Calculated properties

Ru₂Pt₅AgAl₇ [Cm, No. 8], substitutional Ge impurity at the Al site (Ge(Al)) (site 4 of 7), 1 of 21 replaced / r2SCAN meta-GGA (remark: doubtful: the cells may differ in a second way, such as a distortion that only some of them made, so their differences needn't come from the stated change) / density of states within about 0.4 eV of the Fermi level 0.568 states/eV per atom